Compound	System	Functional	Remark	Result
non-crystalline Al2O3 with F, in reconstructed form	one impact of a neutral 50 eV Ar atom, vertical incidence, aimed 0.1 Å from the highest Al, line passing 0.84 Å from an F at z = +1.3 Å and 0.10 Å from an Al at z = 0 (z up from the top), slab 0 K, depth below the host's top atom, negative above	r²SCAN molecular dynamics	one trajectory, not a mean; a learned potential made the glass	gain in potential energy (at 0.8 fs) -0.02 eV; gain in potential energy (at 5 fs) 0.12 eV; gain in potential energy (at 9.2 fs) 1.64 eV; gain in potential energy (at 13.4 fs) 8.70 eV; gain in potential energy (at 19 fs) 8.68 eV; gain in potential energy (at 25.6 fs) 11.63 eV
initially bare monoclinic HfO2(-111), after adding 5.3 HF per nm²	one impact of a neutral 25 eV Ar atom, 0° off-normal, 0 K slab, initial line of flight 1.68 Å from H (z = 0.8 Å) and 1.51 Å from O (z = 1.7 Å), depth z positive into the slab from the outermost host atom	r²SCAN molecular dynamics	the total energy wasn't well conserved; one trajectory, not a mean	gain in potential energy (at 40.2 fs) 5.73 eV; gain in potential energy (at 49.2 fs) 5.75 eV; gain in potential energy (at 58.2 fs) 7.06 eV; gain in potential energy (at 67.2 fs) 7.99 eV; gain in potential energy (at 85.2 fs) 8.73 eV; gain in potential energy (at 94.2 fs) 9.45 eV
O/Cu(111) at a coverage of 1.5 atoms/nm²	recoil ejection of O from the surface, PKA: outermost O with 3 O–Cu bonds to the surface, E_PKA = 5.02 eV, direction: outward normal, cell: 0.66 nm², temperature: 0 K, one trajectory	r²SCAN molecular dynamics	may be off, as the trajectory didn't conserve energy well	gain in potential energy (at 7.23 fs) 1.24 eV; gain in potential energy (at 16.52 fs) 3.13 eV; gain in potential energy (at 30.03 fs) 3.84 eV; gain in potential energy (at 47.73 fs) 4.29 eV; gain in potential energy (at 71.73 fs) 4.67 eV
bare Ru(0001)	one impact of a neutral 25 eV H atom, incident along the normal, on a line that passes 0.77 Å from Ru at the top and 1.30 Å from Ru 2.0 Å below the top, slab at 0 K, depths below the host's highest atom, negative above it	r²SCAN molecular dynamics	one trajectory, not a mean; leaves out the loss to the electrons, which may be larger	gain in potential energy (at 13.5 fs) -1.13 eV; gain in potential energy (at 59.4 fs) 0.75 eV
surface obtained by adding 13.5 F atoms per nm² to pristine Si(100) with tilted dimers in p(2×2) order	one impact of a neutral 5 eV Cl atom, incidence along the normal, b = 1.30 Å to F at height 0.8 Å above the top and b = 1.50 Å to F at height 0.6 Å above the top, aimed 0.1 Å from the highest Si atom, slab at 0 K, depths referenced to the host's highest atom, positive below, negative above	r²SCAN molecular dynamics	one trajectory, not a mean	gain in potential energy (at 1.3 fs) -0.18 eV; gain in potential energy (at 13.2 fs) -0.15 eV; gain in potential energy (at 25.1 fs) 0.41 eV; gain in potential energy (at 42.4 fs) 1.44 eV; gain in potential energy (at 44.7 fs) 1.49 eV; gain in potential energy (at 74.3 fs) 2.63 eV
α-cristobalite SiO2(101) with 4.9 F per nm², then modified (added HF: 4.9 per nm²)	recoil ejection of HF from the surface, kick along the outward normal to the group HF as a whole, which has no covalent bonds to the surface and whose F lies 1.21 Å below the highest atom, 1.63 nm² cell at 0 K, one trajectory after a recoil of 1.106 eV	r²SCAN molecular dynamics	may be off, as the trajectory didn't conserve energy well	gain in potential energy (at 154.3 fs) 0.82 eV
uncovered W(100) substrate	one impact of a neutral 25 eV He atom, projectile launched perpendicular to the surface, aimed to miss top-layer tungsten by 1.45 Å and tungsten 1.5 Å deep by 1.35 Å, 0 K substrate, depths taken from the highest host atom, negative above it	r²SCAN molecular dynamics	the total energy wasn't well conserved; one trajectory, not a mean	gain in potential energy (at 12.1 fs) 6.64 eV; gain in potential energy (at 14.4 fs) 8.52 eV; gain in potential energy (at 25.6 fs) 19.35 eV; gain in potential energy (at 56.6 fs) 12.57 eV; gain in potential energy (at 134.8 fs) 12.86 eV; gain in potential energy (at 258.9 fs) 13.36 eV
HCl-modified H:Si0.5Ge0.5(100)-(2×1) (2.4 added HCl/nm², originally one H per dimer atom)	recoil ejection of Cl from the surface, outermost Cl atom with 1 Cl-Si bond to the surface, 4.203 eV recoil along the outward surface normal, 1.22 nm² cell, 0 K, single trajectory	r²SCAN molecular dynamics	-	gain in potential energy (at 10.71 fs) 0.49 eV; gain in potential energy (at 23.46 fs) 1.26 eV; gain in potential energy (at 38.86 fs) 1.88 eV; gain in potential energy (at 69.66 fs) 2.43 eV; gain in potential energy (at 131.26 fs) 2.92 eV; gain in potential energy (at 243.46 fs) 3.10 eV
self-supported h-BN sheet one atomic layer thick	one impact of a neutral 5 eV F atom, impinging along the normal, aimed 0.1 Å from the highest B, with the line 0.10 Å from an B atom and 1.38 Å from an N atom at the top, surface at 0 K, depths below the host's highest atom (above it negative)	r²SCAN molecular dynamics	one trajectory, not a mean	gain in potential energy (at 1.2 fs) -0.42 eV; gain in potential energy (at 9.7 fs) -0.55 eV; gain in potential energy (at 18 fs) -0.76 eV; gain in potential energy (at 26.5 fs) 3.30 eV; gain in potential energy (at 32.4 fs) 0.35 eV; gain in potential energy (at 54.7 fs) 1.77 eV